First-principles data

[r²SCAN] Cs4SnCl6 in R-3c: volume = 38.1 Å³/atom